ordered Sn$_{0.2}$Ge$_{0.8}$S in Cm, #8 by MACE-MPA-0 (machine-learned potential) → lowest optical phonon frequency at Γ (imaginary shown as negative) 51.29 1/cm
MgZnSn2O6 in R3 by DFT (PBEsol) → lowest optical phonon frequency at Γ (imaginary shown as negative) 126.3 1/cm
MgMnTe$_{2}$ in P3m1, #156 by DFT-LDA (remark: not the ground state) → lowest optical phonon frequency at Γ (imaginary shown as negative) 33.25 1/cm
BaCaTi$_{2}$O$_{6}$ in Fm$\bar{3}$m, #225 by PET-OMAD-S (machine-learned potential) → lowest optical phonon frequency at Γ (imaginary shown as negative) -142.6 1/cm
B1 aluminum nitride, -4.5% (110) biaxial strain by DFT (r2SCAN) → lowest optical phonon frequency at Γ (imaginary shown as negative) 496.6 1/cm
GePbCSn in Pmm2, #25 by DFT (PBE) → lowest optical phonon frequency at Γ (imaginary shown as negative) 56.16 1/cm
V4S7Se in R3m by SevenNet-l3i5 (machine-learned potential) → lowest optical phonon frequency at Γ (imaginary shown as negative) 41.33 1/cm
zinc-blende GaSb in F-43m, +3% biaxial strain in the (001) plane by vdW-DF2 → lowest optical phonon frequency at Γ (imaginary shown as negative) 168.3 1/cm